Computed values

adsorbed ruthenium cluster of 3 atoms on clean monoclinic HfO$_2$($\bar{1}$11), best structure from the search, no reaction with the substrate; rev-vdW-DF2 (remark: the same calculation in r2SCAN+rVV10 missed its lab check; the flat form isn't level); energy per atom relative to the bulk metal 3.02 eV; binding energy per atom against free atoms (positive if bound) 4.14 eV
MoO2(acac)2 adsorbed on Mo(110) precovered with 11.4 Si per nm², 1.75 nm² cell, acac: acetylacetonate; rev-vdW-DF2; shortest bond from adsorbate O to surface Si 1.64 Å; longest C-C bond length within the adsorbate 1.50 Å; longest Mo-O bond length within the adsorbate 2.03 Å; longest C-O bond length within the adsorbate 1.30 Å
amorphous Al2O3 with 7.2 OH per nm², reaction SiH2Cl2 → SiH2Cl* + Cl*, 1.11 nm² cell, gas at 10 Pa; transition-state theory on optB88-vdW//r2SCAN+rVV10 (remark: r2SCAN+rVV10 missed its lab check on sticking probabilities; a product has no bond to the surface, and might desorb; includes a surface proton's move; one patch of a glass that a learned potential made; other bonds change too; the product can fall back, so it assumes a further step that takes 1 s; the slab has a lower form; with estimated vibrations); log10 of the net rate per site in s⁻¹, ignoring competing reactions (150 °C) -4.1; log10 of the net rate per site in s⁻¹, ignoring competing reactions (250 °C) -6.0; log10 of the net rate per site in s⁻¹, ignoring competing reactions (350 °C) -7.2; log10 of the net rate per site in s⁻¹, ignoring competing reactions (450 °C) -8.1
reaction C$_2$H$_2$* + O* → CHC* + OH* on the Ru(10$\bar{1}$5) surface; harmonic transition-state theory on RPBE//rev-vdW-DF2; log10 of the forward rate constant in s⁻¹ (200 °C, per site at unit coverages) -3.8; log10 of the forward rate constant in s⁻¹ (300 °C, per site at unit coverages) -0.9; log10 of the forward rate constant in s⁻¹ (400 °C, per site at unit coverages) 1.2; log10 of the backward rate constant in s⁻¹ (300 °C, per site at unit coverages) -3.0
amorphous In-Ga-O with In:Ga = 1:2, O atom (bonded to 3 Ga; 3.72 Å from the defect) at an O vacancy holding two H (charge 0; as two H on metals; the missing O was bonded to 1 In and 2 Ga; nearest metals Ga at 1.9 Å, In at 2.4 Å, In at 3.1 Å, Ga at 3.3 Å and Ga at 3.4 Å); LAK on r2SCAN geometries (remark: such values missed their lab check; a learned potential made the glass; includes a lasting rearrangement of the glass); quadrupole coupling C_Q of ¹⁷O 4.13 MHz
low-density amorphous InGaZnO$_4$ (4.75 g/cm³), Ga atom (bonded to 4 O at 1.81 to 1.88 Å) (the higher in coupling of 2 such), quenched structure 1, no defects; HSE06 on r2SCAN geometries (remark: such values missed their lab check; a learned potential made the glass); quadrupole coupling C_Q of ⁷¹Ga 18.1 MHz
clean copper (111) surface, reaction [C2H3O2]* + MoCl5 → Cl* + [C2H3O2]MoCl4* at a full inhibitor layer of acetic acid (bound by AcOH → C2H3O2* + ½ H2; 6.7 per nm²), supercell area 1.48 nm², p$_{gas}$ = 10 Pa; transition-state theory on rev-vdW-DF2//r2SCAN+rVV10 (remark: not checked against measurements; a higher saddle may lie on the way; an unconfirmed saddle; the adsorbed precursor is ionized, so this holds only at about one per cell; the product can fall back, so it assumes a further step that takes 1 s; with estimated vibrations); log10 of the net rate per site in s⁻¹, ignoring competing reactions (250 °C) -9.0; log10 of the net rate per site in s⁻¹, ignoring competing reactions (400 °C) -10.0; log10 of the net rate per site in s⁻¹, ignoring competing reactions (550 °C) -10.6
the aqueous equilibrium [Cu(C2H3N3)(OH)] + C2H2N3⁻ ⇌ [Cu(C2H2N3)2]⁻ + H2O, ligand, in any protonation state: 1,2,4-triazole; PBE0-D3(BJ)/SMD//B3LYP-D4 with 12 explicit outer waters (remark: the same calculation in ωB97M-V/SMD missed its lab check; the method's mean absolute error on like measurements is 2.2 log units); log10 of the binding constant at 25 °C 10.3